First-principles data

compound	space group	theory	magnetic moment per atom [Bohr magnetons per atom]
magnesium vanadium sulfide (MgV$_4$S$_8$)	P$\bar{1}$, triclinic	r2SCAN	0.5
K2Mn2O3	P21/c	r2SCAN+U	0.0
Ba$_6$Bi$_2$NSe	P2$_1$/c, monoclinic	r2SCAN+rVV10	0.1
Ba3SrRu2O9	P-3m1	r2SCAN	0.0
Ba-Sr-Ni compound BaSrNi$_3$	P3m1, trigonal	r2SCAN+rVV10	0.1
Eu$_2$H$_3$I	P$\bar{3}$m1, trigonal	r2SCAN	2.3
Mn₂AuN	No. 194	r2SCAN	0.0
Cs2Cu2MnCl6	C2/m	r2SCAN+U+rVV10	0.0
Am$_2$AuOP$_2$	C2/m, monoclinic	r2SCAN	2.0
Sc-Mg-Zr compound Sc$_4$Mg$_2$Zr	Cmmm, orthorhombic	r2SCAN	0.0
Hf-Co-Rh compound HfCoRh$_2$	P4/mmm, tetragonal	r2SCAN	0.6
Rb2InPuO6	Fm-3m	r2SCAN	0.0
mercury manganese selenide (HgMnSe$_2$)	P3m1, trigonal	r2SCAN+rVV10	0.0
strontium manganese rhenium oxide (Sr$_4$MnRe$_2$O$_{12}$)	R$\bar{3}$m, rhombohedral	r2SCAN+U	0.0
potassium europium iodide (KEuI$_3$)	Cmcm, orthorhombic	r2SCAN+rVV10	1.4
Y-Ru-Zn compound Y$_8$RuZn$_2$	C2/m, monoclinic	r2SCAN	0.1